Task: estimate the PBEsol on rescaled r²SCAN geometries result for the bound O–vacancy pair, with the vacancy on the Al site, in cubic purple plague (AuAl2) (Fm-3m, cubic) (remark: not checked against measurements).
Answer: log10 of the vacancy concentration per host atom required to trap 50% of the O at 100 °C -15.9, log10 of the vacancy concentration per host atom required to trap 50% of the O at 400 °C -8.8 and log10 of the vacancy concentration per host atom required to trap 50% of the O at 800 °C -5.6

Q: What does PBEsol on rescaled r²SCAN geometries give for the bound O–vacancy pair, with the vacancy on the N site, in cubic titanium nitride (TiN) (Fm-3m, cubic) (remark: not checked against measurements)?
A: The log10 of the vacancy concentration per host atom required to trap 50% of the O at 100 °C is -89.8, the log10 of the vacancy concentration per host atom required to trap 50% of the O at 400 °C is -50.1 and the log10 of the vacancy concentration per host atom required to trap 50% of the O at 800 °C is -31.7.